Simulation summary

crystal & case & method & remark & result \\
\hline
an isolated pair of neutral Tc and Ir atoms & lowest electronic state found, spin-unrestricted & scalar-relativistic Hartree-Fock & unlike r2SCAN's & number of unpaired electrons (nα − nβ) at r = 0.35 Å 2; number of unpaired electrons (nα − nβ) at r = 0.4 Å 4; number of unpaired electrons (nα − nβ) at r = 0.45 Å 4; number of unpaired electrons (nα − nβ) at r = 0.8 Å 6; number of unpaired electrons (nα − nβ) at r = 0.9 Å 6; number of unpaired electrons (nα − nβ) at r = 1 Å 6 \\
Si₀.₅Ge₀.₅(100)-(2×1) with its dimer atoms each bearing one H & etch step (*Ge)2(*SiH)GeH + H2O(g) → (*Ge)(*SiH)GeH(OH) + *GeH (H2O breaking the Ge-Ge back bond), 1.22 nm² cell & RPBE//r²SCAN+rVV10 & not checked against measurements; one random arrangement of the alloy & adsorption energy of the reactant in the initial state, negative when bound 0.09 eV; E(product) − E(separated reactants) 1.03 eV \\